Simulation summary

At the r2SCAN meta-GGA level, a neutral O vacancy defect (4-fold site) in CuTi$_2$O$_5$ (space group C2/c, No. 15) (32-atom cell) shows a largest spin moment on one atom of 0.505 μB.